We ran LDA on Hg-site Ga (GaHg) in Cd3HgS4 in P-43m (1 out of 4) (remark: doubtful: it includes the strain energy of another functional's geometry) and found that its substitution energy is -0.37 eV.

When Cu-site Mn (MnCu) in ZrCuGa in Pnma (1 out of 8) is calculated with HSE06 (remark: doubtful), the substitution energy is 0.29 eV.

When N substituting for S in Cs4SSe in R-3m (1 in 4) is calculated with PET-OMat-S (machine-learned potential), the substitution energy is 5.35 eV.

When P substituting for O (site 2 of 4) in Ti3SnO8 in P2 (1 in 16) is calculated with PBEsol, the substitution energy is 6.44 eV.